compound & space group & method & photon-energy span of the optically clear window above the lowest-lying plasmon mode [eV] & width of the hyperbolic energy window [eV] & CIE 1976 a,b chroma & lightness in CIE L*a*b* colour space & a* (+ red, − green) & color coordinate b* \\
\hline
Na₂Li₂Cu₄S₅ & R3̄m, No. 166 & r2SCAN meta-GGA & 1.40 & 1.43 & 25 & 37 & 25 & -4 \\
Ag₂Ta₃TeS₆ & Amm2, No. 38 & r2SCAN meta-GGA & 0.47 & 0.13 & 6 & 64 & 4 & -5 \\
BaMg2RhH8 & Pmmm & r²SCAN+rVV10 & 0.78 & 0.11 & 27 & 32 & 27 & 6 \\
Hg2CdSbF6 & P-31m & r²SCAN+rVV10 & 1.79 & 3.90 & 1 & 80 & 0.00 & 1 \\
ε-TaN & P6̄2m, No. 189 & r2SCAN meta-GGA & 0.35 & 0.00 & 3 & 71 & 1 & -3 \\
PbZrBr₂ & P3̄m1, No. 164 & r²SCAN+rVV10 & 0.00 & 0.94 & 8 & 75 & -7 & -4 \\
MgAuGe & F4̄3m, No. 216 & r2SCAN meta-GGA & 0.00 & 0.00 & 32 & 68 & 29 & 12 \\
delta-YH2 & Fm-3m & r²SCAN+rVV10 & 0.38 & 0.00 & 16 & 53 & -10 & -13 \\